Simulation summary

[VASP (HSE06 single points, Freysoldt)] Ti–VO–Sc complex (threefold O site) in polar-phase HfO2 for Δμ(O) = −4.5 eV (remark: Fermi level 2 eV below the conduction edge): formation energy E_f = 1.66 eV